When the band of the O-H stretch of weakly hydrogen-bonded OH bonded to Si (the higher in wavenumber of 2 such; 2 modes per cell) at the reacting site before the step O-SiMe3* + WF6 → O-WF5* + SiMe3F (earlier: SiMe3(NMe2) binds at O-H and loses NMe2 as HNMe2) on α-cristobalite SiO2(101) with 4.9 single silanols per nm² (1.6 nm² cell) is calculated with r2SCAN+rVV10 (remark: such values missed their lab check in r2SCAN+rVV10; rough for a hydrogen-bonded group), the Morse estimate of the anharmonic vibrational wave number is 3557 cm-1.

When the band of the N-H stretch of weakly hydrogen-bonded NH bonded to Hf and Si (one mode per cell) at the reacting site before the step N-Hf(NH2)(NMe2)2* + NH3 → N-Hf(NH2)2(NMe2)* + HNMe2 (earlier: Hf(NMe2)4 binds at N-H and loses NMe2 as HNMe2, then NH3 replaces the grafted group's NMe2 with NH2, releasing HNMe2) on (0001) surface of β-Si3N4 bearing 6.0 NH2 and 6.0 NH per square nanometer (slab model with a cell area of 1.5 nm²) is calculated with r2SCAN+rVV10 (remark: such values missed their lab check in r2SCAN+rVV10; rough for a hydrogen-bonded group), the Morse estimate of the anharmonic vibrational wave number is 3370 cm-1.